DFT results

Calculations on the aqueous half-reaction [Fe(C2H7NO)(H2O)5]³⁺ + e⁻ ⇌ [Fe(C2H7NO)(H2O)4]²⁺ + H2O (ligand, in any protonation state: ethanolamine) with r2SCAN-D4/SMD//B3LYP-D4 with no outer waters and a literature proton hydration energy (remark: the same calculation in ωB97M-V/SMD missed its lab check; the method's mean absolute error on like measurements is 0.26 V) yield a standard reduction potential vs SHE of 0.57 V.
With LC-ωPBE-D3(BJ)/SMD//B3LYP-D4 with no outer waters and a literature proton hydration energy, we obtain for the aqueous half-reaction [MoO2F3(H2O)]⁻ + e⁻ ⇌ [MoOF3(OH)2]²⁻ (remark: the same calculation in ωB97M-V/SMD missed its lab check; the method's mean absolute error on like measurements is 0.44 V) a standard reduction potential vs SHE of -0.33 V.
With r2SCAN-D4/SMD//B3LYP-D4 with 12 explicit outer waters, we obtain for the aqueous half-reaction [Ru(NH3)2(H2O)4]³⁺ + e⁻ ⇌ [Ru(NH3)2(H2O)4]²⁺ (remark: the method's mean absolute error on like measurements is 0.30 V) a standard reduction potential vs SHE of -0.18 V.
With r2SCAN-D4/SMD//B3LYP-D4 with 12 explicit outer waters, we obtain for the aqueous half-reaction [MoO2F3(OH)]²⁻ + H⁺ + e⁻ ⇌ [MoOF3(OH)2]²⁻ (remark: the method's mean absolute error on like measurements is 0.30 V) a standard reduction potential vs SHE of -0.14 V.
With r2SCAN-D4/SMD//B3LYP-D4 with no outer waters and a literature proton hydration energy, we obtain for the aqueous half-reaction [CeCl(H2O)7]³⁺ + e⁻ ⇌ [CeCl(H2O)7]²⁺ (remark: the same calculation in ωB97M-V/SMD missed its lab check; the method's mean absolute error on like measurements is 0.26 V; Ce's f orbital was held fixed, which can move it by several kJ/mol) a standard reduction potential vs SHE of 1.51 V.
Calculations on the aqueous half-reaction [Fe(C2H7O7P2)(OH)(H2O)4]⁺ + e⁻ ⇌ [Fe(C2H6O7P2)(H2O)4] + H2O (ligand, in any protonation state: 1-hydroxyethane-1,1-diphosphonate) with LC-ωPBE-D3(BJ)/SMD//B3LYP-D4 with no outer waters and a literature proton hydration energy (remark: the same calculation in ωB97M-V/SMD missed its lab check; the method's mean absolute error on like measurements is 0.44 V) yield a standard reduction potential vs SHE of 1.38 V.
Calculations on the aqueous half-reaction [WO2(OH)(H2O)3]⁺ + e⁻ ⇌ [WO(OH)3(H2O)2] with ωB97M-V/SMD//B3LYP-D4 with no outer waters and a literature proton hydration energy (remark: this method missed its lab check; the method's mean absolute error on like measurements is 0.49 V) yield a standard reduction potential vs SHE of -0.08 V.
With r2SCAN-D4/SMD//B3LYP-D4 with 12 explicit outer waters, we obtain for the aqueous half-reaction [Pt(OH)4(H2O)2] + 2 e⁻ ⇌ [Pt(OH)4]²⁻ + 2 H2O (remark: the method's mean absolute error on like measurements is 0.30 V) a standard reduction potential vs SHE of 0.22 V.